Simulation summary

TiSi2 (Fddd), S trapped at a vacancy of Ti, S next to 4 Ti and 6 Si, one Si atom moved from its own site to a site of Ti | r²SCAN+rVV10 on rescaled r²SCAN geometries (remark: not checked against measurements) | ZPE-uncorrected E_bind(S_i–vacancy) with attraction taken as positive: 2.30 eV | trapping energy of interstitial sulfur at the vacancy (positive if trapping is favourable, including r2SCAN zero-point energy): 2.31 eV
Mo (Im3̄m), S at a vacancy trap site, S adjacent to 13 Mo | r²SCAN+rVV10 on rescaled r²SCAN geometries (remark: not checked against measurements) | ZPE-uncorrected E_bind(S_i–vacancy) with attraction taken as positive: 5.88 eV | trapping energy of interstitial sulfur at the vacancy (positive if trapping is favourable, including r2SCAN zero-point energy): 5.93 eV
Ir (Fm3̄m), S at a vacancy trap site, S adjacent to 8 Ir | PBEsol on rescaled r²SCAN geometries (remark: not checked against measurements; the small cell strains the interstitial, raising its energy) | ZPE-uncorrected E_bind(S_i–vacancy) with attraction taken as positive: 4.61 eV | trapping energy of interstitial sulfur at the vacancy (positive if trapping is favourable, including r2SCAN zero-point energy): 4.66 eV